Calculated properties

At the HSE06 hybrid DFT level, a neutral O interstitial (O(i)) in tavorite-type FLiNiO4S (supercell size: 32 atoms) shows a maximum host-atom displacement Δr_max of 0.751 Å.
According to GGA-PBEsol, Pd on the Ru site (Pd(Ru)) (site 7 of 9) in Ir7Ru9 (space group P3m1) (Pd doping level: 3.7%) has a DOS within ~0.4 eV of EF of 0.931 states/eV per atom.
At the GGA-PBEsol level, a (10-10) film of Ti3In3Al2 (about 13 Å thick (on the ordered crystal's own axes)) shows an a-axis lattice constant of 3.067 Å, a cell length b of 7.386 Å, a mean NN distance of 2.753 Å and a thickness d from the bottommost to the topmost atom of 11.08 Å.
According to DFT-LDA, a (100) film of W3MoC4 (about 7 Å thick ({11-20} on the underlying hexagonal axes), with V for the outermost Mo) has an E_vac − EF of 4.44 eV.
At the r2SCAN+D4 level, a (110) slab of β-HNSr (10.4 Å thin film) shows a VBM depth below vacuum of 3.04 eV.
According to GGA-PBEsol, RuZr5 (space group P4/mmm) (remark: without LO-TO splitting) has a top zone-centre optical mode of 220 cm^-1.
According to DFT-LDA, Al2NbNi (space group I-4m2) has a DOS within ~0.2 eV of EF of 0.855 states/eV per atom and a mean magnitude of the group velocity on the Fermi surface of 2.923 10⁵ m/s.
According to PET-MAD-S 1.6 (machine-learned potential), HfInIr (space group P-62m) has a lowest ω_opt(Γ) (< 0 if imaginary) of 86.42 cm^-1.
At the HSE06 hybrid DFT level, Y on the Mg site (Y(Mg)) in Mg2N3P (space group Cmc21) (1-in-16 replacement) shows an a-axis lattice constant of 9.797 Å, a cell length b of 5.684 Å, a lattice parameter c of 4.725 Å, a ⟨dNN⟩ (dopant site, 4-fold coordination) of 2.305 Å and a relative change in volume per atom of 2.021 %.
At the HSE12 level, a (010) slab of Ge2ScY (space group Pmc21) (5.6 Å thin film) shows an E_vac − EF of 3.35 eV.
According to PET-OMat-S (machine-learned potential), a (010) slab of Au5CoIn4 (space group Cm) (8.8 Å thin film) has a specific surface energy of 0.69 J m⁻².
According to r2SCAN+SOC, KZrTe2 (space group R3m) (remark: doubtful: it includes the strain energy of another functional's geometry) has an enthalpy of formation of -1.15 eV per atom.
At the GGA-PBEsol level, zinc-blende boron phosphide (space group F-43m) (remark: doubtful) shows an average high-frequency dielectric constant of 9.336 and a direction-averaged n(0) of 3.055. Experimentally, it has an electronic permittivity of 8.2 (zinc-blende) and a refractive index of 3.1 (at 589 nm).
According to HSE06 hybrid DFT, CdSe2Te2Zn3 (space group Cm) has a V/N of 27.5 Å^3/atom.
At the HSE06 hybrid DFT level, Nb substituting for Sn in D019 Ti3Sn (space group P63/mmc) (1 in 6) shows a substitution energy of 1.76 eV.
According to GGA-PBEsol, a (010) slab of Ca2InIr2Sn3 (space group Cm) (10.8 Å thin film) has a calculated energy band gap of 0.00 eV.